- ordered GaTe₀.₅Se₀.₅ (space group Pnma): rVV10 modulus of rigidity (Hill average) 14.52 GPa, Hill Young's modulus EH 36.88 GPa, Poisson's ratio from the Hill-averaged bulk and shear moduli 0.270